First-principles data

Crystal	Symmetry	Case	expt.	Theory	Remark	Electron affinity [eV]
GaAlN2(11-20) surface	#156	6.3 Å film	-	RPBE	-	3.47
Hf3TiO8(001) surface	#71	10.1 Å film	-	optB88-vdW	-	5.44
SnSiGe2(010) surface	#42	4.9 Å film, hydrogen-capped	-	GGA-PBEsol	-	3.68
ZnSe	-	(110)-oriented slab, about 8 Å thick, with S for the outermost Se	-	LDA	-	4.23
Pb4SnS2Se3	R-3m	(11-20) surface, 4.3 Å film	-	GGA-PBE	-	3.21
tetragonal LaOCl	P4/nmm	(100) surface, 12.4 Å film	-	r²SCAN	-	1.31
Ta2O5(010) surface	#65	19.3 Å film	Ta2O5 (phase not stated): electron affinity = 3.3 eV	r²SCAN	-	4.47
Ge(001) surface	#63	6.6 Å film, hydrogen-capped	-	HSE06@PBE	doubtful: the k-points may have missed a band edge, or a crossing of bands	3.46